Simulation summary

Within DFT-r2SCAN, Ti on Si's site next to interstitial F in 4H-SiC (P63mc) (4H polytype, charge -1, on the Si site with 4 C at 1.89 to 1.90 Å) (remark: such values missed their lab check) is found to have an initial-state shift in C 1s core-electron binding energy (ΔCEBE) from its perfect-crystal value, for a single atom 3.0 Å from the defect center of -0.93 eV, an initial-state shift in Si 2p core-electron binding energy (ΔCEBE) from its perfect-crystal value, for a single atom 3.5 Å from the defect center of -0.31 eV, an initial-state Si 2p core-level shift (CLS) in binding energy vs. pristine bulk, mean over 2 atoms 3.9 Å from the defect centre of -0.32 eV and an initial-state Si 2p core-level shift (CLS) in binding energy vs. pristine bulk, mean over 2 atoms 4.7 Å from the defect centre of -0.52 eV.